DFT results

| crystal | case | functional | remark | result |
|---|---|---|---|---|
| Si–N bond cleavage by F⁻ in the silicon nitride cluster model SiF₃-N(SiH₃)₂ in aqueous solution | no further explicit waters, etchant at 1 mol/L, associative path | ωB97M-V/SMD//B3LYP-D4 | this method missed its lab check; rough, as its top isn't a saddle; with so few waters the barrier may be far off; ωB97M-V's Si-N barriers are far below those from measured etch rates | gas-phase electronic component of the free-energy barrier at 25 °C 180.6 kJ/mol; solvation contribution to the Gibbs free energy of activation (implicit solvent, 25 °C) 0.3 kJ/mol; zero-point vibrational energy (ZPVE) contribution to the Gibbs energy of activation at 25 °C -8.1 kJ/mol; ΔH_therm contribution to ΔG‡(25 °C) 4.5 kJ/mol; entropy correction (-TΔS) to the Gibbs activation energy at 25 °C -12.1 kJ/mol |
| OH⁻-mediated cleavage of the Si–N bond in the Si-rich SiN_x cluster Si(SiH₃)₃–NHSiH₃ in aqueous solution | 3 further explicit waters, etchant at 1 mol/L, associative path | ωB97M-V/SMD//B3LYP-D4 | this method missed its lab check; ωB97M-V's Si-N barriers are far below those from measured etch rates | gas-phase electronic component of the free-energy barrier at 25 °C -70.5 kJ/mol; solvation contribution to the Gibbs free energy of activation (implicit solvent, 25 °C) 60.5 kJ/mol; zero-point vibrational energy (ZPVE) contribution to the Gibbs energy of activation at 25 °C 7.3 kJ/mol; ΔH_therm contribution to ΔG‡(25 °C) -5.1 kJ/mol; entropy correction (-TΔS) to the Gibbs activation energy at 25 °C 67.8 kJ/mol |
| the aqueous cleavage of the Ge-Se bond of GeH2(OH)-SeGeH3 (a cluster model of GeSe) by HF | 3 further explicit waters, etchant at 1 mol/L, associative path | ωB97M-V/SMD//B3LYP-D4 | this method missed its lab check | gas-phase electronic component of the free-energy barrier at 25 °C 37.6 kJ/mol; solvation contribution to the Gibbs free energy of activation (implicit solvent, 25 °C) -31.9 kJ/mol; zero-point vibrational energy (ZPVE) contribution to the Gibbs energy of activation at 25 °C 8.4 kJ/mol; ΔH_therm contribution to ΔG‡(25 °C) -0.4 kJ/mol; entropy correction (-TΔS) to the Gibbs activation energy at 25 °C 51.7 kJ/mol |
| cleavage by HF₂⁻ with NH₄⁺ of the Si–O bond of Si(NH₂)₂(OH)–OSiH₃, a silicon oxynitride cluster, in aqueous medium | 3 further explicit waters, etchant at 1 mol/L, its parts already together, associative path | ωB97M-V/SMD//B3LYP-D4 | this method missed its lab check; probably overstates the barrier, as another protonated group would leave first | gas-phase electronic component of the free-energy barrier at 25 °C 83.0 kJ/mol; solvation contribution to the Gibbs free energy of activation (implicit solvent, 25 °C) 1.9 kJ/mol; zero-point vibrational energy (ZPVE) contribution to the Gibbs energy of activation at 25 °C -0.9 kJ/mol; ΔH_therm contribution to ΔG‡(25 °C) -4.6 kJ/mol; entropy correction (-TΔS) to the Gibbs activation energy at 25 °C 9.8 kJ/mol |
| aqueous-phase Si–H hydrolysis of SiH(OH)₂-H by H2O | 3 further explicit waters, in pure water, associative path | ωB97M-V/SMD//B3LYP-D4 | this method missed its lab check | gas-phase electronic component of the free-energy barrier at 25 °C 41.1 kJ/mol; solvation contribution to the Gibbs free energy of activation (implicit solvent, 25 °C) 16.6 kJ/mol; zero-point vibrational energy (ZPVE) contribution to the Gibbs energy of activation at 25 °C 1.6 kJ/mol; ΔH_therm contribution to ΔG‡(25 °C) -4.6 kJ/mol; entropy correction (-TΔS) to the Gibbs activation energy at 25 °C 48.8 kJ/mol |
| In-N bond breaking by HCl(aq) in InN modeled as an In(NH₂)₂(NH₃)-NHIn(NH₂)₂(NH₃) cluster | 3 further explicit waters, etchant at 1 mol/L, its parts already together, a path on which the metal first binds the new group | ωB97M-V/SMD//B3LYP-D4 | this method missed its lab check; the metal has fewer neighbors than in many solids, so may react far more easily than its film; the metal may hold too few waters; ωB97M-V's barriers on metals are below measured ones; forms with a further bridge, which can be much lower, were left out | gas-phase electronic component of the free-energy barrier at 25 °C 103.1 kJ/mol; solvation contribution to the Gibbs free energy of activation (implicit solvent, 25 °C) -32.7 kJ/mol; zero-point vibrational energy (ZPVE) contribution to the Gibbs energy of activation at 25 °C -5.2 kJ/mol; ΔH_therm contribution to ΔG‡(25 °C) 0.3 kJ/mol; entropy correction (-TΔS) to the Gibbs activation energy at 25 °C -0.7 kJ/mol |
| hydrolysis of the Si–N bond in the silicon nitride cluster model SiF₃-NHSiH₃ by water in aqueous solution | 2 further explicit waters, in pure water, associative path | ωB97M-V/SMD//B3LYP-D4 | this method missed its lab check; ωB97M-V's Si-N barriers are far below those from measured etch rates | gas-phase electronic component of the free-energy barrier at 25 °C 26.7 kJ/mol; solvation contribution to the Gibbs free energy of activation (implicit solvent, 25 °C) -42.7 kJ/mol; zero-point vibrational energy (ZPVE) contribution to the Gibbs energy of activation at 25 °C 9.9 kJ/mol; ΔH_therm contribution to ΔG‡(25 °C) -3.2 kJ/mol; entropy correction (-TΔS) to the Gibbs activation energy at 25 °C 50.3 kJ/mol |
| the aqueous cleavage of the Sc-O bond of ScCl2(H2O)-OSc(OH)2(H2O) (a cluster model of Sc2O3) by H3PO4 | 3 further explicit waters, etchant at 1 mol/L, a path on which the metal first binds the new group | ωB97M-V/SMD//B3LYP-D4 | this method missed its lab check; the metal has fewer neighbors than in many solids, so may react far more easily than its film; the metal may hold too few waters; ωB97M-V's barriers on metals are below measured ones; forms with a further bridge, which can be much lower, were left out | gas-phase electronic component of the free-energy barrier at 25 °C -8.9 kJ/mol; solvation contribution to the Gibbs free energy of activation (implicit solvent, 25 °C) 44.9 kJ/mol; zero-point vibrational energy (ZPVE) contribution to the Gibbs energy of activation at 25 °C 5.5 kJ/mol; ΔH_therm contribution to ΔG‡(25 °C) -5.5 kJ/mol; entropy correction (-TΔS) to the Gibbs activation energy at 25 °C 10.2 kJ/mol |
| HF-induced Si–Si bond scission in the silicon model cluster Si(OH)₃–SiH(SiH₃)₂ in the aqueous phase | 3 further explicit waters, etchant at 1 mol/L, associative path | ωB97M-V/SMD//B3LYP-D4 | this method missed its lab check | gas-phase electronic component of the free-energy barrier at 25 °C 13.9 kJ/mol; solvation contribution to the Gibbs free energy of activation (implicit solvent, 25 °C) -18.7 kJ/mol; zero-point vibrational energy (ZPVE) contribution to the Gibbs energy of activation at 25 °C 11.9 kJ/mol; ΔH_therm contribution to ΔG‡(25 °C) -2.3 kJ/mol; entropy correction (-TΔS) to the Gibbs activation energy at 25 °C 56.2 kJ/mol |
| aqueous Ge-Si scission with OH⁻ as the etching species (Ge(SiH₃)(OH)₂-SiH₃ cluster for SiGe) | no further explicit waters, etchant at 1 mol/L, associative path | ωB97M-V/SMD//B3LYP-D4 | this method missed its lab check; with so few waters the barrier may be far off; ωB97M-V's barriers for Ge and SiGe are far above those from measured etch rates | gas-phase electronic component of the free-energy barrier at 25 °C 39.2 kJ/mol; solvation contribution to the Gibbs free energy of activation (implicit solvent, 25 °C) 27.1 kJ/mol; zero-point vibrational energy (ZPVE) contribution to the Gibbs energy of activation at 25 °C -16.2 kJ/mol; ΔH_therm contribution to ΔG‡(25 °C) -1.6 kJ/mol; entropy correction (-TΔS) to the Gibbs activation energy at 25 °C 3.4 kJ/mol |
| the aqueous cleavage of the Si-O bond of Si(OH)F2-OSiH3 (a cluster model of SiO2) by H3PO4 | 6 further explicit waters, etchant at 1 mol/L, associative path | ωB97M-V/SMD//B3LYP-D4 | this method missed its lab check | gas-phase electronic component of the free-energy barrier at 25 °C 5.3 kJ/mol; solvation contribution to the Gibbs free energy of activation (implicit solvent, 25 °C) -21.2 kJ/mol; zero-point vibrational energy (ZPVE) contribution to the Gibbs energy of activation at 25 °C 12.4 kJ/mol; ΔH_therm contribution to ΔG‡(25 °C) -2.6 kJ/mol; entropy correction (-TΔS) to the Gibbs activation energy at 25 °C 63.5 kJ/mol |
| H₃PO₄-mediated Si–O bond hydrolysis in SiF₃–OSiF₃ (SiO₂ cluster model) in water | 3 further explicit waters, etchant at 1 mol/L, associative path | ωB97M-V/SMD//B3LYP-D4 | this method missed its lab check | gas-phase electronic component of the free-energy barrier at 25 °C 4.6 kJ/mol; solvation contribution to the Gibbs free energy of activation (implicit solvent, 25 °C) -34.9 kJ/mol; zero-point vibrational energy (ZPVE) contribution to the Gibbs energy of activation at 25 °C 3.5 kJ/mol; ΔH_therm contribution to ΔG‡(25 °C) 2.1 kJ/mol; entropy correction (-TΔS) to the Gibbs activation energy at 25 °C 54.5 kJ/mol |
| Ge-Si bond breaking by HF(aq) in SiGe modeled as a GeH₂F-SiH₃ cluster | 3 further explicit waters, etchant at 1 mol/L, direct path with no adduct | ωB97M-V/SMD//B3LYP-D4 | this method missed its lab check; ωB97M-V's barriers for Ge and SiGe are far above those from measured etch rates | gas-phase electronic component of the free-energy barrier at 25 °C 165.1 kJ/mol; solvation contribution to the Gibbs free energy of activation (implicit solvent, 25 °C) -44.9 kJ/mol; zero-point vibrational energy (ZPVE) contribution to the Gibbs energy of activation at 25 °C -5.1 kJ/mol; ΔH_therm contribution to ΔG‡(25 °C) 3.3 kJ/mol; entropy correction (-TΔS) to the Gibbs activation energy at 25 °C 40.8 kJ/mol |
| the aqueous oxidation of the Si-Si bond of Si(SiH3)F2-SiH3 (a cluster model of silicon) by H2O2 | 1 further explicit water, etchant at 1 mol/L, multistep oxidation | ωB97M-V/SMD//B3LYP-D4 | this method missed its lab check | gas-phase electronic component of the free-energy barrier at 25 °C 121.9 kJ/mol; solvation contribution to the Gibbs free energy of activation (implicit solvent, 25 °C) -80.0 kJ/mol; zero-point vibrational energy (ZPVE) contribution to the Gibbs energy of activation at 25 °C 7.0 kJ/mol; ΔH_therm contribution to ΔG‡(25 °C) -1.3 kJ/mol; entropy correction (-TΔS) to the Gibbs activation energy at 25 °C 51.2 kJ/mol |
| F⁻ attack on a TaO(OH)₂-OTaO(OH)₂ cluster representing Ta₂O₅ with Ta–O bond rupture in aqueous medium | 6 further explicit waters, etchant at 1 mol/L, a path on which the metal first binds the new group | ωB97M-V/SMD//B3LYP-D4 | this method missed its lab check; the metal has fewer neighbors than in many solids, so may react far more easily than its film; the metal may hold too few waters; ωB97M-V's barriers on metals are below measured ones; forms with a further bridge, which can be much lower, were left out | gas-phase electronic component of the free-energy barrier at 25 °C 66.4 kJ/mol; solvation contribution to the Gibbs free energy of activation (implicit solvent, 25 °C) -6.2 kJ/mol; zero-point vibrational energy (ZPVE) contribution to the Gibbs energy of activation at 25 °C -2.8 kJ/mol; ΔH_therm contribution to ΔG‡(25 °C) -0.6 kJ/mol; entropy correction (-TΔS) to the Gibbs activation energy at 25 °C -0.8 kJ/mol |
| H₃PO₄-promoted hydrolysis by water of the Si-O bond of a Si(OH)₃-OSi(CH₃)₃ model cluster (silylated oxide or low-k film), aqueous | 3 further explicit waters, etchant at 1 mol/L, associative path | ωB97M-V/SMD//B3LYP-D4 | this method missed its lab check | gas-phase electronic component of the free-energy barrier at 25 °C -22.9 kJ/mol; solvation contribution to the Gibbs free energy of activation (implicit solvent, 25 °C) 51.0 kJ/mol; zero-point vibrational energy (ZPVE) contribution to the Gibbs energy of activation at 25 °C -2.5 kJ/mol; ΔH_therm contribution to ΔG‡(25 °C) -0.8 kJ/mol; entropy correction (-TΔS) to the Gibbs activation energy at 25 °C 57.4 kJ/mol |
| the aqueous oxidation of the Si-As bond of SiH2(OH)-AsH2 (a cluster model of arsenic-doped silicon) by H2O2 with NH3 | 3 further explicit waters, etchant at 1 mol/L, its parts already together, multistep oxidation | ωB97M-V/SMD//B3LYP-D4 | this method missed its lab check | gas-phase electronic component of the free-energy barrier at 25 °C 44.2 kJ/mol; solvation contribution to the Gibbs free energy of activation (implicit solvent, 25 °C) -52.5 kJ/mol; zero-point vibrational energy (ZPVE) contribution to the Gibbs energy of activation at 25 °C 10.5 kJ/mol; ΔH_therm contribution to ΔG‡(25 °C) -1.4 kJ/mol; entropy correction (-TΔS) to the Gibbs activation energy at 25 °C 56.9 kJ/mol |
| the aqueous cleavage of the Si-Si bond of Si(OH)F-Si on an edge of a ten-atom cage cut from silicon and capped with H, as on a (100) face (a cluster model of silicon) by water (helped by H3PO4) | 3 further explicit waters, etchant at 1 mol/L, associative path | ωB97M-V/SMD//B3LYP-D4 | this method missed its lab check | gas-phase electronic component of the free-energy barrier at 25 °C 9.1 kJ/mol; solvation contribution to the Gibbs free energy of activation (implicit solvent, 25 °C) 17.3 kJ/mol; zero-point vibrational energy (ZPVE) contribution to the Gibbs energy of activation at 25 °C 2.1 kJ/mol; ΔH_therm contribution to ΔG‡(25 °C) -0.7 kJ/mol; entropy correction (-TΔS) to the Gibbs activation energy at 25 °C 56.0 kJ/mol |
| the aqueous cleavage of the Si-O bond of Si(OH)3-OB(OH)2 (a cluster model of borosilicate glass) by F⁻ with NH4⁺ | 3 further explicit waters, etchant at 1 mol/L, its parts already together, associative path | ωB97M-V/SMD//B3LYP-D4 | this method missed its lab check | gas-phase electronic component of the free-energy barrier at 25 °C -14.5 kJ/mol; solvation contribution to the Gibbs free energy of activation (implicit solvent, 25 °C) -13.9 kJ/mol; zero-point vibrational energy (ZPVE) contribution to the Gibbs energy of activation at 25 °C 16.7 kJ/mol; ΔH_therm contribution to ΔG‡(25 °C) -4.7 kJ/mol; entropy correction (-TΔS) to the Gibbs activation energy at 25 °C 64.9 kJ/mol |
| aqueous cleavage of the B-N bond of B(NH₂)₂-NHB(NH₂)₂ (a cluster model of boron nitride) by water | 3 further explicit waters, in pure water, associative path | ωB97M-V/SMD//B3LYP-D4 | this method missed its lab check | gas-phase electronic component of the free-energy barrier at 25 °C 94.1 kJ/mol; solvation contribution to the Gibbs free energy of activation (implicit solvent, 25 °C) -52.3 kJ/mol; zero-point vibrational energy (ZPVE) contribution to the Gibbs energy of activation at 25 °C 8.7 kJ/mol; ΔH_therm contribution to ΔG‡(25 °C) -3.6 kJ/mol; entropy correction (-TΔS) to the Gibbs activation energy at 25 °C 50.0 kJ/mol |
| aqueous oxidation of the Si-Si bond of SiH₂(OH)-SiH₃ (a silicon cluster model) by peracetic acid with HF | 3 further explicit waters, etchant at 1 mol/L, its parts already together, multistep oxidation | ωB97M-V/SMD//B3LYP-D4 | this method missed its lab check | gas-phase electronic component of the free-energy barrier at 25 °C 19.5 kJ/mol; solvation contribution to the Gibbs free energy of activation (implicit solvent, 25 °C) 9.1 kJ/mol; zero-point vibrational energy (ZPVE) contribution to the Gibbs energy of activation at 25 °C 2.7 kJ/mol; ΔH_therm contribution to ΔG‡(25 °C) -3.2 kJ/mol; entropy correction (-TΔS) to the Gibbs activation energy at 25 °C 57.6 kJ/mol |
| scission of the Sn-O linkage in Sn(OH)₃-OSn(OH)₂CH₃, a cluster model for a tin-oxo photoresist, by the OH⁻ anion in water | 3 further explicit waters, etchant at 1 mol/L, hydrolysis | ωB97M-V/SMD//B3LYP-D4 | this method missed its lab check; the metal has fewer neighbors than in many solids, so may react far more easily than its film; the metal may hold too few waters; ωB97M-V's barriers on metals are below measured ones; forms with a further bridge, which can be much lower, were left out | gas-phase electronic component of the free-energy barrier at 25 °C 83.9 kJ/mol; solvation contribution to the Gibbs free energy of activation (implicit solvent, 25 °C) -51.3 kJ/mol; zero-point vibrational energy (ZPVE) contribution to the Gibbs energy of activation at 25 °C 0.3 kJ/mol; entropy correction (-TΔS) to the Gibbs activation energy at 25 °C 5.6 kJ/mol |
| cleavage of the Hf-O bond in Hf(OH)₃-OSi(OH)₃ (a model cluster for Hf silicate) by aqueous HF | 3 further explicit waters, etchant at 1 mol/L, a path on which the metal first binds the new group | ωB97M-V/SMD//B3LYP-D4 | this method missed its lab check; the metal has fewer neighbors than in many solids, so may react far more easily than its film; the metal may hold too few waters; ωB97M-V's barriers on metals are below measured ones; forms with a further bridge, which can be much lower, were left out | gas-phase electronic component of the free-energy barrier at 25 °C 42.1 kJ/mol; solvation contribution to the Gibbs free energy of activation (implicit solvent, 25 °C) 18.2 kJ/mol; entropy correction (-TΔS) to the Gibbs activation energy at 25 °C 4.4 kJ/mol |
| water-induced Si–O bond scission in aqueous Si(OSiH₃)(OH)₂-OSiH₃ (a molecular model of SiO₂) | 2 further explicit waters, in pure water, associative path | ωB97M-V/SMD//B3LYP-D4 | this method missed its lab check | gas-phase electronic component of the free-energy barrier at 25 °C 22.8 kJ/mol; solvation contribution to the Gibbs free energy of activation (implicit solvent, 25 °C) -5.0 kJ/mol; zero-point vibrational energy (ZPVE) contribution to the Gibbs energy of activation at 25 °C 16.3 kJ/mol; ΔH_therm contribution to ΔG‡(25 °C) -9.5 kJ/mol; entropy correction (-TΔS) to the Gibbs activation energy at 25 °C 65.9 kJ/mol |